Compound, Symmetry, Theory, Result
RbAuTe, No. 51, r2SCAN+rVV10, C11 34.4 GPa; C12 11.0 GPa; C13 19.3 GPa; C22 26.1 GPa; C23 10.7 GPa; C33 31.3 GPa
La3Fe13B2, No. 191, r²SCAN, "La 5d orbital occupancy per atom 2.6; lanthanum 5d band centre (filled states only, Fermi level at zero) -2.56 eV; La 4f orbital occupancy per atom 0.2; lanthanum 4f band centre (filled states only, Fermi level at zero) -1.79 eV; Fe 3d orbital occupancy per atom 6.7; iron 3d band centre (filled states only, Fermi level at zero) -2.46 eV"
ZnSc2Te4, No. 227, r2SCAN+rVV10, density of states at the Fermi level with spin-orbit coupling 0.05 per eV per atom
HfZnIn, No. 187, r²SCAN, DOS at the Fermi level 0.32 per eV per atom
ZnSnTeO6, No. 163, r²SCAN, volume 11.7 A^3/atom
PbMn3(PO4)3, No. 74, r2SCAN+U, elastic shear modulus 47.3 GPa; E 124 GPa; lateral contraction ratio ν 0.31; ρ_calc 4.56 g/cm3; hydrostatic bulk modulus 107 GPa; A^U 0.16
gallium sesquisulfide, No. 14, r²SCAN, mh* (10° from a*) 0.79 m₀; mh* along b 1.4 m₀; hole effective mass mh* at 10° from [001] 4.2 m₀
Ba2Ir3Sn5, No. 72, r²SCAN, DOS at the Fermi level 0.46 per eV per atom
Ba2Mn2As2O, No. 12, r²SCAN, abs(CQ) for Mn 13.5 MHz; highest nuclear quadrupole resonance frequency of manganese 3.69 MHz; arsenic electric field gradient (Vzz) -1.49 ×10²¹ V/m²; asymmetry parameter η of the As EFG tensor 0.01; abs(CQ) for As 11.2 MHz; highest nuclear quadrupole resonance frequency of arsenic 5.59 MHz
CsRuS2, No. 12, r2SCAN+rVV10, cesium electric field gradient (Vzz) 5.40 ×10²¹ V/m²; asymmetry parameter η of the Cs EFG tensor 0.51; abs(CQ) for Cs 0.448 MHz; highest nuclear quadrupole resonance frequency of cesium 0.093 MHz; ruthenium electric field gradient (Vzz) -13.9 ×10²¹ V/m²; asymmetry parameter η of the Ru EFG tensor 0.04
LaRhAg, No. 63, r²SCAN, "La 5d orbital occupancy per atom 2.2; lanthanum 5d band centre (filled states only, Fermi level at zero) -2.31 eV; La 4f orbital occupancy per atom 0.2; lanthanum 4f band centre (filled states only, Fermi level at zero) -1.83 eV; Rh 4d orbital occupancy per atom 8.4; rhodium 4d band centre (filled states only, Fermi level at zero) -2.19 eV"
Mg4Sn3, Immm, r²SCAN, volume 23.3 A^3/atom
Sr4AgSn3, No. 25, r²SCAN, total spin magnetization with SOC 0.79 μB per formula unit
Ba3LaInO6, No. 167, r²SCAN, average atomic basin volume of barium from Bader analysis 24.1 Å³; average atomic basin volume of lanthanum from Bader analysis 19.4 Å³; average atomic basin volume of indium from Bader analysis 11.6 Å³; average atomic basin volume of oxygen from Bader analysis 15.4 Å³
Ni5O4(AsO4)2, No. 5, r2SCAN+U, electron effective mass at 17° from the normal to the bc plane 2.0 m₀; effective mass of electrons along the crystallographic b axis 5.5 m₀; electron effective mass in a direction tilted 17 degrees from the c axis 6.7 m₀
K2Ga2Sb2O7, No. 164, r²SCAN, K0 49 GPa